A-lanthanum oxide, vacancy-germanium pair (V$_\text{La}$–Ge$_\text{La}$), defect charge -1, electron spin 1/2, point symmetry ~C1 by PBEsol on HSE06 geometries (remark: this charge is never the stable one) => total spin population on the Ge atoms 0.00 electrons, total spin population on the La atoms -0.01 electrons, total spin population on the O atoms 1.01 electrons
low quartz (silica), lithium-germanium pair (Li$_\text{i}$–Ge$_\text{Si}$), defect charge 0, electron spin 1/2, point symmetry ~C1 by r²SCAN on HSE06 geometries (remark: this charge is never the stable one) => total spin population on the Ge atoms 0.46 electrons, total spin population on the Li atoms 0.00 electrons, total spin population on the O atoms 0.52 electrons, total spin population on the Si atoms 0.01 electrons
zinc-blende SiGe, niobium substitutional on silicon, an ordered alloy, charge 0, spin 1/2, about D2d symmetry by PBEsol on HSE06 geometries => total spin population on the Ge atoms 0.13 electrons, total spin population on the Nb atoms 0.78 electrons, total spin population on the Si atoms 0.10 electrons
rutile GeO2 (P42/mnm), Rh on Ge's site, charge 0, spin 1/2, about D2h symmetry by PBEsol on HSE06 geometries => total spin population on the Ge atoms -0.01 electrons, total spin population on the O atoms 0.45 electrons, total spin population on the Rh atoms 0.56 electrons